DFT results

With DFT-r2SCAN, we obtain for SrBiO₃ [R-3] a distance between the nearest bismuth and oxygen atoms of 2.12 Å and a distance between the nearest strontium and oxygen atoms of 2.49 Å.
With DFT-r2SCAN, we obtain for Sc3Cu4Sn4 [Immm] a distance between the nearest copper and tin atoms of 2.56 Å and a distance between the nearest scandium and tin atoms of 2.95 Å.